Simulation summary

compound & case & method & remark & result \\
\hline
a Si dangling bond (backed by two Si and one O) near the interface of Al2O3 on Si(001) & 0.6 Å into the Si from interface 2, the lower (001) face of Si against Al2O3, total charge 0, reaction: Si• + HF → Si-F + H & RPBE & one path at one site in one model; the released atom ends up bonded, not free; an end point may not be fully relaxed; more than one step, with one saddle converged; not checked against measurements & E$_{TS}$ − E$_{FS}$ 1.63 eV \\
clean Si(001)-2×1 & reaction BH3(g) → BH2* + H* (dissociative adsorption) at neighbouring atoms of two dimers in one row (bare Si and bare Si), 2.36 nm² cell & RPBE//r²SCAN+rVV10 & r2SCAN+rVV10 missed its lab check on barriers; a higher saddle may lie on the way; the path was followed in a higher electronic state; the saddle covers only a later part of the step; the saddle covers only part of the step & energy barrier of the reverse step 0.37 eV \\
a-Si$_2$N$_2$O (1.7 NH$_2$ nm⁻², 3.4 OH nm⁻², 3.4 NH nm⁻²) & etch step (*N)(*O)2Si(NH2) + HF(g) + HF(g) → (*N)(*O)2SiF + HF(g) + NH3(g) (HF replacing NH2, with a second HF as the proton's relay), at the Si that starts bonded to O at 1.63, O at 1.64, N at 1.71 and N at 1.72 Å, whose 1.71 Å bond breaks, 1.18 nm² cell & RPBE//r²SCAN+rVV10 & r2SCAN+rVV10 missed its lab check on barriers; a higher saddle may lie on the way; its edge-sharing tetrahedra may be unusually reactive; one patch of a glass that a learned potential made; one site of one small amorphous model; the saddle covers only a later part of the step; the saddle covers only part of the step; the surface is metastable, as it has a lower form & ΔE‡_rev (adsorbed products → TS) 0.94 eV \\
silanol-terminated SiO$_2$(101) in the α-cristobalite structure, α$_{OH}$ = 4.9 OH/nm² (single silanols only) & reaction O-Sb(NMe2)2* + H2O → O-Sb(NMe2)(OH)* + HNMe2 (co-reactant's ligand exchange; following O-H* + Sb(NMe2)3 → O-Sb(NMe2)2* + HNMe2; the grafted Sb is bonded to one O of the surface), 1.63 nm² cell & HSE06-D3(BJ)//r²SCAN+rVV10 & r2SCAN+rVV10 missed its lab check on barriers; a higher saddle may lie on the way; other bonds change too; the saddle covers only a later part of the step; the saddle covers only part of the step & ΔE‡_rev (adsorbed products) 0.37 eV \\
aminated monoclinic HfO$_2$(001) with bridging NH$_2$ at 3.8 per nm² and bridging OH at 3.8 per nm² & etch step *Hf + *OH + HF(g) → *Hf-F + H2O(g) (HF turning OH into H2O), 1.06 nm² cell & HSE06-D3(BJ)//r²SCAN+rVV10 & not checked against measurements; other bonds change too; the path doesn't form the gaseous product; the surface is metastable, as it has a lower form & barrier for the reverse step, starting from the adsorbed products 0.32 eV \\
unsaturated Ga bond with As_2O back-bonds near the interface of Al$_2$O$_3$ on cation-terminated In$_{0.5}$Ga$_{0.5}$As(001) & 0.5 Å into the In0.5Ga0.5As from interface 1, the upper cation-terminated (001) face of In0.5Ga0.5As against Al2O3, total charge 0, reaction: among the atoms of Ga• + NH3, a step that breaks N-H and forms Ga-H and Al-O & HSE06 & one path at one site in one model; a more direct path may be much lower; an end point may not be fully relaxed; the path dips below its end; the products have a lower arrangement; not checked against measurements & E$_{TS}$ − E$_{FS}$ 0.32 eV \\
HfO$_2$/Si(001) interface with a nearby oxygen vacancy & 1.1 Å into the amorphous HfO2 from interface 1, the upper (001) face of Si against HfO2, total charge 0, reaction: the O vacancy + H2 → 2 H on its cations & RPBE & one path at one site in one model; the bonds that change differ from those named; more than one step, with one saddle converged; not checked against measurements & E$_{TS}$ − E$_{FS}$ 0.99 eV \\
Ge dangling bond, two Ge and one Si backbonds, near the SiO$_2$/Si$_{0.25}$Ge$_{0.75}$(001) interface with relaxed Si$_{0.25}$Ge$_{0.75}$ & 0.5 Å into the Si0.25Ge0.75 from interface 2, total charge 0, reaction: Ge• + NH3 → Ge-NH2 + H & r²SCAN+rVV10 & one path at one site in one model; the bonds that change differ from those named; the released atom ends up bonded, not free; not checked against measurements & E$_{TS}$ − E$_{FS}$ 0.40 eV \\
β-Si$_3$N$_4$(10$\bar{1}$0) (NH$_2$: 4.5 nm⁻², NH: 4.5 nm⁻²) & etch step (*N)SiF3 + H2O(g) → *NH + SiF3(OH)(g) (H2O breaking the last Si-N back bond; once the site has reacted with 2 HF; the site also has a dative bond to *NH2), 1.32 nm² cell & RPBE//r²SCAN+rVV10 & r2SCAN+rVV10 missed its lab check on barriers; a higher saddle may lie on the way; the by-product is still bonded & ΔE‡_rev (adsorbed products → TS) 1.58 eV; overall activation barrier including desorption (largest uphill energy difference from any state to a later one) 0.86 eV \\
SiO$_2$ on strained Si$_{0.5}$Ge$_{0.5}$(001), lattice-matched in-plane to Si & Si dangling bond (backed by two Si and one Ge, a centre of the Pb family) near the interface, 0.9 Å into the Si0.5Ge0.5 from interface 1, total charge -1, reaction: Si-H + H in a bond of the channel → bare Si + H2 & r2SCAN & one path at one site in one model; the bonds that change differ from those named; the products have a lower arrangement; the same calculation in HSE06 missed its lab check & E$_{TS}$ − E$_{FS}$ 0.70 eV; energy of the final state relative to the initial state 0.11 eV \\
bare Ta(110) surface & reaction F* + SiF3* → SiF4 (ligand's removal by a reducing agent's fragment; following SiF4 → SiF3* + F*; the grafted Si is bonded to three Ta of the surface), 1.23 nm² cell & RPBE//r²SCAN+rVV10 & not checked against measurements; its electronic state is in doubt; other bonds change too & ΔE‡_rev (adsorbed products) 0.82 eV \\
β phase of the clean AlAs(001)-c(4×4) surface & reaction Ga(C2H5)3(g) → Ga(C2H5)2* + C2H5* (dissociative adsorption) at the two atoms of one dimer (bare As and bare As), the dimer is the middle one of its block, 1.28 nm² cell & RPBE//r²SCAN+rVV10 & r2SCAN+rVV10 missed its lab check on barriers; other bonds change too & energy barrier of the reverse step 0.48 eV \\
clean GaN(10$\bar{1}$0) surface under −1.5% in-plane strain & reaction NH3(g) → NH2* + H* (dissociative adsorption; NH2 goes to the Ga atom and H to the N atom) at two bonded surface atoms (bare Ga and bare N), 1.28 nm² cell & r²SCAN+rVV10 & this method missed its lab check on barriers; a state may be no true minimum & energy barrier of the reverse step 1.18 eV \\
O-vacancy defect near the GeO$_2$/Ge(001) interface, structure 2 & 1.5 Å into the Ge from interface 1, total charge 0, reaction: Ge-Ge + H2 → Ge-H + H-Ge & RPBE & one path at one site in one model; the products have a lower arrangement; not checked against measurements & E$_{TS}$ − E$_{FS}$ 1.13 eV; energy of the final state relative to the initial state 1.32 eV \\
clean (10$\bar{1}$0) face of ZnO in the wurtzite structure & etch step SF4(g) → F (on 2 Zn) + SF3 (on 1 O) (SF4 breaking its S-F bond), 1.34 nm² cell & r²SCAN+rVV10 & not checked against measurements; a barrierless path may exist; the path starts from an adduct; the saddle covers only a later part of the step; the saddle covers only part of the step & E$_a$ (reverse) 0.06 eV \\
Al2=O• dangling bond near the a-Al$_2$O$_3$/1L MoS$_2$ interface & 1.7 Å into the amorphous Al2O3 from interface 1, total charge 0, reaction: O-H + H′2 → O-H′ + HH′ & RPBE & one path at one site in one model; an end point may not be fully relaxed; more than one step, with one saddle converged; not checked against measurements & E$_{TS}$ − E$_{FS}$ 1.05 eV \\